Crystal; Symmetry; Functional; Volume-normalised absorption cross-section of a small spherical particle in water over 400–700 nm [μm²/μm³]; Volume-normalised absorption cross-section of a small spherical particle in water over 700–1350 nm [μm²/μm³]
Dy3PbC; Pm-3m; DFT (r2SCAN); 14; 4.0
Ag7O8(NO3); Fmm2; DFT (r2SCAN); 25; 10
Rh3 Sc2 Si1; R-3m; DFT (r2SCAN); 14; 3.3
Cu1 La2 Pd2; Immm; DFT (r2SCAN); 18; 6.1
Ni4CuSb; C2/m; DFT (r2SCAN); 21; 5.5
Cu4 Sc1 Ti2; I4/mmm; DFT (r2SCAN); 15; 4.8
Au14 Ga1 Zn1; Cmmm; DFT (r2SCAN); 28; 1.5
La2 Ni3 Ru1; R-3m; DFT (r2SCAN); 11; 3.4
Cu1 Ga1 Sr1; P2_13; DFT (r2SCAN); 23; 4.8
Al2 Au10 Sr1; Fmmm; DFT (r2SCAN); 22; 3.2
Co1 Rh1 V1 Zn1; F-43m; DFT (r2SCAN); 8.3; 2.8
CaMg2Ag4Zn; R-3m; DFT (r2SCAN); 19; 2.2
Sr3Pt2Sn4; C2/m; DFT (r2SCAN); 16; 3.8
Au1 Ga1 La1 Y1; F-43m; DFT (r2SCAN); 20; 6.1
Y4Ir3Pd; P4/mmm; DFT (r2SCAN); 25; 4.8
C1 Sc1 Se1 Zr1; P6_3mc; DFT (r2SCAN); 13; 7.3